Computed values

Within r2SCAN+SOC, the (100) face of Ag₄Zn₅ (I4/mmm) (film thickness 4.1 Å) (remark: doubtful: it includes the strain energy of another functional's geometry) is found to have a surface energy γ of 1.1 J/m2.
Within HSE06, a neutral H interstitial defect in NaBiHf₂O₆ (R3) (40-atom cell, μi = μi(pure element)) is found to have an E_form of 1.6 eV.
Within r2SCAN, Al replacing Ni in MnNiN₂ (I-42d) (1 out of 8) is found to have a substitution energy E_sub of -2.4 eV.
Within HISS, Zn replacing Cd (site 1 of 2) in Cd₄SnSe₅ (C2/m) (1 out of 12) is found to have a N(E) within ~0.4 eV of EF of 0.065 states/eV per atom.
A neutral O vacancy in CeO (Fm-3m) (32-atom cell, Ce-rich) was studied in PBEsol, where its E_form equals 1.0 eV.
Within PBEsol, Ru replacing Ir in Y₄IrIn (F-43m) (1 out of 4) is found to have a substitution energy E_sub of 1.1 eV.
In experiments on AgNCS (C2/c), the formation enthalpy is 87.91 kJ/mol, or 0.2278 eV/atom. AgNCS (P21/m) was studied in r2SCAN+D3(BJ), where its E_form equals 0.2 eV atom⁻¹.
B replacing N in calcium nickel nitride (CaNiN) (P4₂/mmc) (1 out of 8) was studied in HSE12, where its N(E) within ~0.4 eV of EF equals 0.236 states/eV per atom.
BaVNiAs2 (I-4m2) was studied in PBEsol, where its C13 equals 54.07 GPa, its C33 equals 93.59 GPa, its C44 equals 40.32 GPa, its largest single-site spin moment (m_max) equals 1.060 μ_B, its polycrystalline Poisson's ratio ν (Hill average) equals 0.276 and its polycrystalline longitudinal sound velocity equals 4.372 km/s.
Within r2SCAN, Mn₂Co₅ (C2/m) is found to have a N(E) within ~0.4 eV of EF of 0.846 states/eV per atom, a DOS spin polarization near EF of -38.85 % and a largest single-site spin moment (m_max) of 3.274 μ_B.
Within PBEsol, TiMo2Si3Ge3 (C2) is found to have an E_form of -0.4 eV atom⁻¹.
Within PBEsol, Zn substituting for Tl (site 1 of 2) in KNaTl2O2 (Cm) (1 in 12) is found to have a substitution energy E_sub of 0.3 eV.
Within r2SCAN, Si replacing Ga in Mg₂RhGa (P6₃/mmc) (1 out of 8) is found to have an a of 4.287 Å, a c of 8.751 Å, a mean dopant-site bond length (CN = 3) of 2.374 Å and a ΔV/V (per-atom volumes) of -0.456 %.
Within SevenNet-l3i5 (machine-learned potential), the (10-10) surface of Hf2NbC3 (P-3m1) (11.1 Å film) is found to have a surface energy γ of 3.4 J/m2.
Within HSE06, the (001) surface of Pd4P (I41/a) (5.6 Å film) is found to have a N(E) within ~0.2 eV of EF of 0.441 states/eV per atom.
Mg replacing Au in TiAu₂ (I4/mmm) (1 out of 18) was studied in r2SCAN, where its N(E) within ~0.4 eV of EF equals 0.561 states/eV per atom, its DOS spin polarization near EF equals 45.89 %, its total spin magnetic moment of the cell equals 5.607 μ_B and its largest single-site spin moment (m_max) equals 0.607 μ_B.
Mn replacing Ge in beta-molybdenum digermanide (I4/mmm) (25% Mn doping) was studied in OFR2, where its N(E) within ~0.4 eV of EF equals 0.549 states/eV per atom, its DOS spin polarization near EF equals 52.11 %, its total spin magnetic moment of the cell equals 3.141 μ_B and its largest single-site spin moment (m_max) equals 3.272 μ_B.
Within LDA, the (101) face of Y₃Ag₂In (P4/mmm) (film thickness 3.4 Å) is found to have a N(E) within ~0.2 eV of EF of 1.417 states/eV per atom.
Zr₄PdPt₃In₈ (I4/mmm) was studied in r2SCAN, where its E_form equals -0.5 eV atom⁻¹.
Within r2SCAN, Cs2CaSe2 (Ibam) is found to have a CBM effective mass of 0.33 m_0.
Within HSEsol, Zn replacing Co in full-Heusler Co₂FeSi (1 out of 16) is found to have a N(E) within ~0.4 eV of EF of 0.129 states/eV per atom, a DOS spin polarization near EF of 73.59 %, a total spin magnetic moment of the cell of 47 μ_B and a largest single-site spin moment (m_max) of 3.319 μ_B.
Ba2HfO4 (I4/mmm) was studied in HSE06 (remark: doubtful: two programs disagree under PBEsol), where its a equals 4.149 Å.
Within LDA, the (100) face of titanium(II) telluride (TiTe) (Pnma) (film thickness 10.1 Å) is found to have a theoretical bandgap of 0.0 eV.
The (110) face of Heusler HfNi₂Ga (film thickness 6.4 Å) was studied in PBEsol, where its surface energy γ equals 1.9 J/m2.